{"formula": "orthorhombic NbMoSi", "sg": "Fmmm, orthorhombic", "xc": "PBEsol", "compression modulus [GPa]": 228}
{"formula": "zinc-blende InBi", "xc": "PBEsol", "compression modulus [GPa]": 36}
{"formula": "ScTiW4", "sg": "F-43m", "xc": "SevenNet-0 (machine-learned potential)", "compression modulus [GPa]": 202}
{"formula": "orthorhombic CeZn2GaAl", "sg": "Imm2, orthorhombic", "xc": "r²SCAN", "compression modulus [GPa]": 80}
{"formula": "trigonal PtAl5", "sg": "P-3m1, trigonal", "xc": "PET-OMat-S (machine-learned potential)", "compression modulus [GPa]": 91}
{"formula": "Ca2Pd3Al", "sg": "R-3m", "xc": "HSE06", "compression modulus [GPa]": 86}
{"formula": "rhombohedral ordered Sr0.5Ba0.5Br", "sg": "R-3m, rhombohedral", "xc": "HSE06", "compression modulus [GPa]": 16}
{"formula": "GaVO4", "sg": "I41/a", "xc": "PBEsol", "compression modulus [GPa]": 45}
{"formula": "Nb3Al2", "sg": "P4/mbm", "xc": "MACE-MPA-0 (machine-learned potential)", "compression modulus [GPa]": 201}
{"formula": "Zr2TiNi", "sg": "P4/mmm", "xc": "PBEsol", "compression modulus [GPa]": 125}
{"formula": "monoclinic Mg2ScWO6", "sg": "C2/m, monoclinic", "xc": "PBEsol", "compression modulus [GPa]": 182}
{"formula": "Pb6S5", "sg": "C2/m", "xc": "PET-OMAD-S (machine-learned potential)", "compression modulus [GPa]": 42}
{"formula": "cubic Ti2NbCu", "sg": "Fm-3m, cubic", "xc": "HSE06", "compression modulus [GPa]": 141}
{"formula": "cubic Ba2AlTaO6", "sg": "Fm-3m, cubic", "xc": "r²SCAN", "compression modulus [GPa]": 179}
{"formula": "orthorhombic In2AlAs2N", "sg": "Imm2, orthorhombic", "xc": "PBEsol", "compression modulus [GPa]": 80}
{"formula": "tetragonal ordered Ba0.5Sr0.5GaSi", "sg": "P4mm, tetragonal", "xc": "PBEsol", "compression modulus [GPa]": 34}
{"formula": "tetragonal Ca2ScTaO6", "sg": "P4/mmm, tetragonal", "xc": "SevenNet-0 (machine-learned potential)", "compression modulus [GPa]": 149}
{"formula": "In6P3As2Sb", "sg": "P-4m2", "xc": "PBEsol", "compression modulus [GPa]": 58}
{"formula": "orthorhombic W3SnSe4Te4", "sg": "Pmm2, orthorhombic", "xc": "rVV10", "compression modulus [GPa]": 37}
{"formula": "NaIn2I3", "sg": "Immm", "xc": "LDA", "compression modulus [GPa]": 21}
{"formula": "tetragonal Ti2Ru2NiCuAl2", "sg": "P-4m2, tetragonal", "xc": "SevenNet-l3i5 (machine-learned potential)", "compression modulus [GPa]": 184}
{"formula": "orthorhombic Hf2TaWC4", "sg": "Cmmm, orthorhombic", "xc": "PBEsol", "compression modulus [GPa]": 307}
{"formula": "orthorhombic GdPdZn2Al", "sg": "Imm2, orthorhombic", "xc": "MACE-MPA-0 (machine-learned potential)", "compression modulus [GPa]": 74}
{"formula": "orthorhombic CrFeB2", "sg": "Amm2, orthorhombic", "xc": "SevenNet-l3i5 (machine-learned potential)", "compression modulus [GPa]": 247}